Simulation summary

Task: estimate the r²SCAN result for Al1 Ni2 Y2 (space group Immm, No. 71).
Answer: 44 component of the elastic stiffness tensor in Voigt notation 22.6 GPa, 55 component of the elastic stiffness tensor in Voigt notation 34.8 GPa and 66 component of the elastic stiffness tensor in Voigt notation 56.4 GPa

Q: What does r²SCAN give for D019 WCo$_3$ (space group P6$_3$/mmc, No. 194)?
A: The compression modulus is 254 GPa.

Task: estimate the r²SCAN result for Au5 Sc6 (space group Immm, No. 71).
Answer: mean net atomic charge of Sc from Bader analysis 1.61 e and mean net atomic charge of Au from Bader analysis -1.93 e

Q: What does r²SCAN+rVV10 shifted to the HSE06 gap give for RbBaPaSe4 (space group I4mm)?
A: The refractive index in the long-wavelength limit is 2.41, the electronic part of the relative permittivity (ε$_{el}$) is 5.80, the optical constant n at 589 nm is 2.80, the long-wavelength Δn is 0.025, the Δn(589 nm) is 0.095 and the direct optical absorption onset E$_{onset}$ at 1 μm⁻¹ is 2.23 eV.